Si(100)-(2×1) surface with all dimers doubly occupied by Cl (one per dimer atom), recoil ejection of Cl from the surface, PKA: outermost Cl with 1 Cl–Si bond to the surface, E_PKA = 5.107 eV, direction: outward normal, cell: 1.18 nm², temperature: 0 K, one trajectory by r²SCAN molecular dynamics -> vertical rise Δz of Cl at 10.14 fs 0.51 Å, vertical rise Δz of Cl at 22.52 fs 1.04 Å, vertical rise Δz of Cl at 38.04 fs 1.57 Å, vertical rise Δz of Cl at 58.66 fs 2.08 Å, vertical rise Δz of Cl at 82.51 fs 2.53 Å